At the r²SCAN+rVV10 level, the etch step (*O)3SiF + HF(g) + H2O(g) → (*O)2SiF2 + *OH + H2O(g) (HF breaking the Si-O back bond, with H2O as the proton's relay) on α-quartz SiO2(10-10) with 7.6 vicinal silanols per nm² (1.31 nm² cell) (remark: the reference surface relaxed to a lower form) shows a difference in zero-point energy between the transition state and the adsorbed state (TS minus adsorbed) of -0.04 eV, a ZPE(TS) − ZPE(separated reactants) of 0.16 eV, a ZPVE correction to the pre-reaction co-adsorption energy of both molecules of 0.20 eV and a change in zero-point energy from the separated reactants to the separated products of 0.10 eV.
At the optB88-vdW//rev-vdW-DF2 level, CH2CH* on Hf/N-terminated HfN(100) (remark: the same calculation in rev-vdW-DF2 missed its lab check; the program warned about an electronic state) shows a formation energy relative to CH4(g) and H2(g) of 1.84 eV.
At the LAK on r²SCAN geometries level, an O atom (neighbours In at 2.05 Å (which has 4 O), Zn at 2.10 Å (4 O), Zn at 2.11 Å (4 O), In at 2.19 Å (5 O); 2.87 Å from the defect) at an O vacancy (charge +1; the missing O was bonded to 4 In; nearest metals In at 2.1 Å, In at 2.3 Å, In at 2.4 Å, In at 2.4 Å and Zn at 3.3 Å) in a-InZnO (In:Zn = 1:1) (remark: a learned potential made the glass; it may ionize in a larger cell; this form is never the stable one in HSE06) shows a s-projected atomic spin population (PAW sphere) of 0.004 electrons and an on-site p spin magnetisation within the PAW radius of 0.034 electrons.
According to DD-r²SCAN, interstitial Ta in monoclinic HfO2 (P21/c) (net spin 0 μB at charge +1 and 1 μB at charge 0) (remark: a lower electronic state was found; the host also self-traps holes; such values missed their lab check) has a vertical luminescence energy for valence-band hole capture, initial defect charge 0 of 4.22 eV and an optical ionization energy (vertical) for hole detrapping from charge +1 of 6.45 eV.
At the transition-state theory on r²SCAN+rVV10 level, tetrakis(ethylmethylamido)hafnium adsorbed on a full inhibitor layer of aniline (bound by aniline → C6H6N* + ½ H2; 1.9 per nm²) on clean Ru(0001) surface (1.57 nm² cell, gas at 10 Pa) (remark: not checked against measurements; with estimated vibrations) shows a common logarithm of the fraction of sites occupied by the intact molecule at equilibrium at 250 °C, disregarding reactions of -5.9.
According to HSE06 (relaxed in HSE06), interstitial H in loosely packed, low-density amorphous InGaZnO4 (5.24 g/cm³) (mean over sites) (remark: a learned potential made the glass; not checked against measurements; the RPA puts such levels lower in energy; some of its traps are shallow in r2SCAN, and may ionise in a larger cell) has a (+/-) transition level below the conduction band of -0.38 eV and an E_CBM − ε(+1/-1), with any energy-lowering hop made in each charge state of -0.38 eV.
According to r²SCAN+rVV10//rev-vdW-DF2, Mo(CH2CHCH2)(CO)2 on Mo(110) (remark: the same calculation in rev-vdW-DF2 missed its lab check) has a formation energy relative to Mo(s), CH4(g), H2O(g) and H2(g) of 3.67 eV.